Q: What does DFT-r2SCAN give for La2Ni2Zn [Immm] (r2SCAN structure, axes a < b < c)?
A: The (ρ₀λ)_a, constant mean free path is 12.4 ×10⁻¹⁶ Ω m², the (ρ₀λ)_b, constant mean free path is 14.7 ×10⁻¹⁶ Ω m², the (ρ₀λ)_c, constant mean free path is 24.6 ×10⁻¹⁶ Ω m² and the ρ_0λ from the directionally averaged conductivity in the constant-mean-free-path approximation is 15.8 ×10⁻¹⁶ Ω m².

Task: estimate the ωB97M-V//r2SCAN+rVV10 result for F2 adsorbed on the α-cristobalite SiO2 (101) surface with 2.4 OSiMe3 nm⁻² and 2.4 OH nm⁻² (coverage 0.61 per nm², reacted: split into F (on Si) and CH3F (with CH3 from the surface, unbound), 1 F-F bond opened) (remark: not checked against measurements; one of several forms of this termination; other products may be lower).
Answer: reactive adsorption energy E_ads vs. gas-phase adsorbate (more negative = stronger binding) -6.71 eV

Q: What does DFT-PBEsol give for B-doped wurtzite Al0.67Sc0.33N with B on 16.7% of cation sites ((0001) film, 0% biaxial strain, one Al24Sc16B8N48 SQS) (remark: not checked against measurements)?
A: The static dielectric constant in the c-plane, strain-clamped is 11.74 and the c-axis static dielectric constant, strain-clamped is 18.04.

Task: estimate the RPBE//r2SCAN+rVV10 result for a full inhibitor layer of butanethiol (bound by BuSH → C4H9S* + ½ H2) on O-precovered Mo(110) (θ = 0.5 ML, threefold hollows, 2×1 structure) (surface cell area 1.82 nm², 5.0 molecules nm⁻²) (remark: r2SCAN+rVV10 missed its lab check on layers' densities and losses).
Answer: mean reaction energy per molecule -0.28 eV and reaction energy for re-adsorption of the most weakly bound molecule 0.80 eV

Task: estimate the DFT-r2SCAN result for an O atom (bonded to 2 In and 1 Zn; 3.27 Å from the defect) at an O vacancy holding one H (charge +1; as H on metal; the missing O was bonded to 2 In and 1 Zn; nearest metals In at 1.9 Å, In at 2.2 Å, Zn at 3.0 Å, Ga at 3.2 Å and In at 3.7 Å) in amorphous InGaZnO_x (In/Ga/Zn molar ratio 3/1/1) (remark: not checked against measurements; a learned potential made the glass; includes a lasting rearrangement of the glass; without the cell's charged background, about 0.2 eV higher per unit of positive charge; with the core hole its sign may differ).
Answer: initial-state O 1s core-level binding energy shift relative to the O average in the defect-free film -0.66 eV and ΔE_B(O 1s, initial state) with respect to the same site in the defect-free cell -0.11 eV

Task: estimate the r2SCAN with semicore states result for a Ga atom (bonded to 5 O at 1.80 to 2.21 Å) in a-InGaO (In:Ga = 1:1) (no defects, quench #4) (remark: such values missed their lab check; a learned potential made the glass).
Answer: nuclear quadrupole coupling constant C_Q of ⁷¹Ga 28.7 MHz

Q: What does transition-state theory on optB88-vdW//r2SCAN+rVV10 (no better than guessing on published processes) give for the initial uptake of Mo(CO)6 after the inhibitor iodoethane (100 Pa; a full layer wherever it stays) on bare W(110) versus amorphous Si3N4 with surface densities of 4.3 nm⁻² NH2 and 4.3 nm⁻² NH (partial pressure of the precursor: 10 Pa) (remark: r2SCAN+rVV10 missed its lab check on sticking probabilities; first steps on ideal surfaces, not a film's selectivity; one patch of a glass that a learned potential made; the slab has a lower form; this approach missed its lab check on selectivity; uptake on W(110) is rough)?
A: The log10 uptake rate on W(110) minus log10 uptake rate on Si3N4 at 150 °C is 1.7 and the log10 uptake rate on W(110) minus log10 uptake rate on Si3N4 at 250 °C is 0.2.

Task: estimate the ωB97X-D3(BJ) result for gaseous Co(O)H (name: hydridooxocobalt).
Answer: distance between Co and O 1.629 Å, distance between Co and H 1.610 Å and ∠H–Co–O 177 °

Task: estimate the r2SCAN+rVV10 result for m-phase ZrO2 (P21/c) containing indium at 3.12% and niobium at 3.12% of all cations (cell and ions relaxed to zero stress, single Zr30InNbO64 SQS cell).
Answer: effective coordination number of In 6.6, d_mean(In), bond length 2.196 Å, effective coordination number of Zr 6.7, d_mean(Zr), bond length 2.141 Å, effective coordination number of Nb 6.4 and d_mean(Nb), bond length 2.043 Å

Task: estimate the HSE06 ΔSCF result for an O atom (bonded to 3 Al at 1.84 to 2.14 Å and 1 In at 2.32 Å; 1.1 Å into the amorphous Al2O3 from the interface) in a stack of amorphous Al2O3 on bixbyite In2O3(001) (remark: atoms' shifts narrowly missed their lab check; one small model of the interface; includes this model's interface dipole).
Answer: core-level O 1s binding-energy shift (relative to the mean line inside the bixbyite In2O3) 0.48 eV

Task: estimate the r2SCAN on r2SCAN+rVV10 geometries result for the reaction Si-OH + H2 → Si-H + H2O of one molecule with one Si-OH bond in Si36O75H6 model of amorphous SiO2 with a 1:6 OH-to-Si ratio (scissile bond 1.62 Å, one site picked for a low-lying TS, Si reaction center bound to 4 O, departing O bound to 1 H and 1 Si at 114° from the scissile bond) (remark: not checked against measurements; the glass is a bond-switching model).
Answer: encounter complex energy relative to the infinitely separated molecule and glass -0.04 eV

Q: What does r2SCAN+rVV10 give for an orthorhombic (Pca2_1) Hf0.5Zr0.5O2(001) ferroelectric capacitor with Ti-terminated TiN(111) electrodes at zero bias (8 cation planes thick, ordered alloy, rock-salt TiN strained to fit the film, abrupt single-domain model, polarization counted from cubic fluorite, with 1/2 F added for each outermost cation at its top interface, polarized toward the top interface, at the interface that the polarization points away from) (remark: not checked against measurements)?
A: The areal density of O(film)–Ti(electrode) contacts is 22.7 per nm², the minimum d(O–Ti) across the interface (film O, electrode Ti) is 2.08 Å, the average O–Ti contact length (O in the film, Ti in the electrode) is 2.15 Å, the areal density of Zr(film)–Ti(electrode) contacts is 13.9 per nm², the minimum d(Zr–Ti) across the interface (film Zr, electrode Ti) is 2.91 Å and the average Zr–Ti contact length (Zr in the film, Ti in the electrode) is 3.47 Å.

Task: estimate the r2SCAN+rVV10 result for a free-standing (110) film of 8 cation layers cut from cubic (fluorite, Fm-3m) CeO2 (with 2 × (O added as a peroxide) on each face per 42 Å² cell) (remark: not checked against measurements).
Answer: effective coordination number in cation layer 1 from the surface, averaged over both faces 6.6, effective coordination number in cation layer 2 from the surface, averaged over both faces 8.3, effective coordination number in cation layer 3 from the surface, averaged over both faces 8.0 and effective coordination number in cation layer 4 from the surface, averaged over both faces 8.0

Task: estimate the RPBE//rev-vdW-DF2 result for CH3 adsorbed on Al/Sc-terminated Al3Sc(111) precovered with 9.5 C per nm² (1.16 nm² cell) (remark: the same calculation in rev-vdW-DF2 missed its lab check on clean surfaces; the surface itself rearranges; the layer rearranges into a lower form than its reference; an adsorbed state may be short-lived; may include a further rebuilding of the surface).
Answer: adsorption energy E_ads (negative = bound) -1.72 eV and change in E_ads with respect to the pristine surface (positive = less strongly bound) -0.06 eV

Q: What does HSE06 ΔSCF give for an O atom (bonded to 3 Al at 1.78 to 1.95 Å and 1 Zn at 2.01 Å; 1.1 Å into the amorphous Al2O3 from the interface) in a stack of amorphous InGa3Zn2O8 capped with amorphous Al2O3 (remark: atoms' shifts narrowly missed their lab check; one small model of the interface; includes this model's interface dipole)?
A: The O 1s binding energy shift relative to the average inside the amorphous InGa3Zn2O8 is 0.61 eV.

Task: estimate the RPBE//r2SCAN+rVV10 result for the removal of one surface atom as GaF3(g) on initially bare GaAs(110), after adsorbing 2.2 HF per nm² (1.35 nm² cell) (remark: not checked against measurements; an upper bound).
Answer: removal energy of the most easily removed site found, with surface species providing any ligands 2.20 eV

Task: estimate the optB88-vdW//rev-vdW-DF2 result for CH3CH2CH3(ads) → CH3CH2CH2(ads) + H(ads) on NiSi(010) (Ni/Si termination, b < a < c) (remark: not checked against measurements).
Answer: ΔE_rxn (species adsorbed separately) -0.52 eV

Task: estimate the r2SCAN+rVV10 result for an orthorhombic (Pca2_1) Hf0.5Zr0.5O2(001) ferroelectric capacitor with C-terminated TaC(111) electrodes at zero bias (8 cation planes thick, ordered alloy, rock-salt TaC strained to fit the film, single domain, polarization counted from cubic fluorite, at the interface that the polarization points toward) (remark: not checked against measurements; an electrode reconstructed; an interface reacted; the film reconstructed here).
Answer: interlayer spacing between the last cation layer of the film and the first electrode layer 1.61 Å, buckling of the first electrode layer 0.86 Å, Bader charge per unit area of the electrode half nearer the interface -1.85 e/nm², average Bader charge per O atom in the film's outermost O layer -1.27 e and maximum O–cation rumpling at the film's termination (positive for O outward) 2.09 Å

Task: estimate the r2SCAN+rVV10 with HSE06 band edges result for the point defect Ti(i) in α-SnO [P4/nmm] (remark: an unsure finite-size correction; a lower state may be missing; less sure for a partly filled d or f shell; a charge may not be stable; this method missed its lab check).
Answer: (+2/+1) level relative to the valence band maximum 0.14 eV and (+2/+1) level's depth below the conduction band minimum 0.13 eV

Task: estimate the CCSD(T)//ωB97X-D3(BJ) result for the process HfBr4(g) + e⁻ → HfBr3(g) + Br⁺(g) + 2e⁻ (remark: not checked against measurements).
Answer: thermodynamic threshold energy at 0 K 16.17 eV

Task: estimate the optB88-vdW//rev-vdW-DF2 result for the reaction Al(N(CH3)2)3I* → Al(N(CH3)2)2I* + N(CH3)2* on Al-terminated θ-CuAl2(001) (remark: this method puts whole depositions too far uphill).
Answer: ΔE_rxn (species adsorbed separately) -0.11 eV

Q: What does DFT-r2SCAN give for Zn on In's site in InGaZnO4 [P2/m] (with its cations ordered, in its lowest form at each charge) (remark: the supercell may bias an open shell's anisotropy; not checked against measurements)?
A: The minimum principal component of the elastic dipole tensor for q = 0 (positive = expansive) is -7.6 eV, the intermediate principal elastic dipole component, charge 0 (sign convention: positive = expansive) is -7.5 eV and the maximum eigenvalue of the elastic dipole tensor P_ij for q = 0 (positive = expansive) is -4.5 eV.

Task: estimate the HISS result for As on Hf's site in monoclinic HfO2 [P21/c] (net spin 1 μB at charge 0 and 0 μB at charge -1) (remark: one charge is never the lowest (negative U); such barriers missed their lab check, and real ones can be far lower).
Answer: E_b,n (classical, CC diagram, q = 0 before capture) 1.23 eV and Marcus electron-capture barrier, q = 0 1.76 eV

Task: estimate the PBEsol on HSE06 geometries result for the point defect N(O) in rutile SnO2 (charge +3, spin 1, about C1 symmetry, nucleus: Sn with 6 O at 1.96 to 2.30 Å, 3.15 Å from the atom with the most spin) (remark: this charge is never the stable one; the isotropic part lacks core polarization).
Answer: ¹¹⁹Sn isotropic hyperfine parameter -94.6 MHz and axial component b of the tin-119 hyperfine tensor (A∥ = A_iso + 2b) -8.24 MHz

Q: What does DD-PBE0 on HSE06 geometries give for the point defect V(Ge) in alpha-quartz GeO2 (charge -1, spin 1/2, about C1 symmetry, nucleus: O with 1 Ge at 1.77 Å, with the most spin) (remark: this charge is never the stable one)?
A: The ¹⁷O A_iso is -42.2 MHz, the ¹⁷O anisotropic hfi parameter (A∥ − a)/2 is -139 MHz, the ¹⁷O quadrupole coupling constant is -14.9 MHz and the spin density integrated over the atom's Voronoi cell is 0.968 electrons.

Task: estimate the DFT-r2SCAN result for the (C(B)–H(i)) defect complex in BN [F-43m] (defect charge of 0) (remark: such values missed their lab check, which had only other elements).
Answer: initial-state B 1s core-level binding energy shift relative to the pristine crystal, averaged over 3 atoms at 2.5 Å from the defect center (lower value of 2 inequivalent site types at that distance) -0.52 eV, boron 1s initial-state chemical shift in binding energy, referenced to the perfect lattice and averaged over the 4 atoms in the higher-valued of 2 distinct sets lying 2.5 Å from the centre of the defect 0.29 eV and initial-state B 1s core-level binding-energy shift relative to the perfect crystal, averaged over 3 atoms 2.8 Å from the defect center -0.05 eV

Task: estimate the PW6B95-D3(BJ)//ωB97X-D3(BJ) result for the gas-phase protolysis SiH(CH3)3 + HI → SiHI(CH3)2 + CH4.
Answer: reaction enthalpy ΔH_r (298 K) -97.1 kJ mol⁻¹

Task: estimate the DFT-r2SCAN result for a free-standing 2.87 nm thick (100) film of NiSi2 [Fm-3m] (21 atomic layers, both faces Si-terminated, 300 K, current along [011], by projection on atomic spheres).
Answer: proportion of the total ballistic conductance G_bal in atomic plane 1 from the top (a plane of silicon) 8.6 %, proportion of the total ballistic conductance G_bal in atomic plane 2 from the top (a plane of nickel) 7.3 %, proportion of the total ballistic conductance G_bal in atomic plane 3 from the top (a plane of silicon) 2.8 %, proportion of the total ballistic conductance G_bal in atomic plane 4 from the top (a plane of nickel) 5.2 %, proportion of the total ballistic conductance G_bal in atomic plane 5 from the top (a plane of silicon) 2.7 % and proportion of the total ballistic conductance G_bal in atomic plane 6 from the top (a plane of nickel) 4.8 %

Task: estimate the RPBE result for Al2NiSc [Cmcm] (remark: not checked against measurements).
Answer: ballistic-limit conductance per cross-sectional area, current crossing the (111) plane 0.509 ×10¹⁵ S/m² and average Sharvin conductance per unit area over all plane orientations 0.459 ×10¹⁵ S/m²

Q: What does transition-state theory on optB88-vdW//r2SCAN+rVV10 give for the reaction BuPO3H2 → O2P(OH)Bu* + H* (by O-H scission; BuPO3H2 = butylphosphonic acid) on amorphous MoO3 with 4.1 × 10¹⁴ OH/cm² (model of Mo native oxide) (surface cell area 1.46 nm², p = 10 Pa) (remark: r2SCAN+rVV10 missed its lab check on sticking probabilities; a higher saddle may lie on the way; no saddle was found; one patch of a glass that a learned potential made; the path is probably at a poor site; the product can fall back, so it assumes a further step that takes 1 s)?
A: The base-10 logarithm of the per-site net rate in s⁻¹ at 150 °C, assuming no competing reactions is -5.4, the base-10 logarithm of the per-site net rate in s⁻¹ at 250 °C, assuming no competing reactions is -4.5, the base-10 logarithm of the per-site net rate in s⁻¹ at 350 °C, assuming no competing reactions is -5.2 and the base-10 logarithm of the per-site net rate in s⁻¹ at 450 °C, assuming no competing reactions is -6.8.

Task: estimate the DFT-HSE06 result for oxygen vacancy near the a-SiO2/a-InGaZnO4 interface (0.8 Å into the amorphous InGaZnO4 from interface 1, total charge 0, reaction: among the atoms of the O vacancy + H2, a step that breaks Ga-H, In-O, In-O, In-Si and O-H and forms Ga-H, In-O, In-O and Si-H) (remark: one path at one site in one model; a more direct path may be much lower; not checked against measurements).
Answer: transition-state energy relative to the isolated neutral site and gas-phase H2 1.07 eV

Q: What does r2SCAN ΔSCF on HSE06 geometries give for a Hf atom (bonded to 6 O at 2.03 to 2.25 Å; 1.1 Å into the amorphous HfO2 from the interface) in a stack of amorphous InGa3Zn2O8 capped with amorphous HfO2 (remark: atoms' shifts narrowly missed their lab check; one small model of the interface; the frozen core made Hf's shifts 21% too large in test molecules)?
A: The Hf 4f binding energy shift relative to the average inside the amorphous HfO2 is 0.19 eV.